First-principles data

C$_{28}$H$_{16}$N$_{2}$ (space group C2/c), at 1.5 GPa by r²SCAN+D3(BJ) -> calculated band gap 1.53 eV
Cs$_{4}$IrS$_{4}$ (space group C2/m), +1.5% uniaxial strain along [100] by hybrid DFT (HSE06) (remark: not the ground state) -> calculated band gap 0.89 eV